Calculated properties

According to PET-OMat-S (machine-learned potential), TiSi5C6 [P3m1, no. 156] has a volume of 11.0 Å³ per atom.

At the r²SCAN level, wurtzite-derived ZnSiN2 shows a mean electron mass of 0.34 electron masses.